First-principles data

| Crystal | Symmetry | Theory | Result |
|---|---|---|---|
| Ta3Mn3Ir3Al2Tl | Imm2 | DFT-PBEsol | formation energy -0.34 eV/atom |
| BaMg3Se4 | Pm-3m | N12-SX | calculated band gap 1.52 eV |